Computed values

With r2SCAN+rVV10, we obtain for the band of the skeletal bend at C bonded to three C, Pt and Ru (mixed with the rock of CH2 bonded to C and Ru; Pt-C stretch of CH3 bonded to Pt; the 2nd highest in wavenumber of 4 such; one mode per cell) at the reacting site after the step Pt(MeCp)Me3 → C9H15Pt* + H* (Pt(MeCp)Me3 dissociates at a C-H bond of the ring's methyl) on Ru(0001), with a quarter layer of O in hcp hollows (2×2) (slab model with a cell area of 1.0 nm²) (remark: the product may have lower forms) a contribution of the assigned motion to the band of 31 %.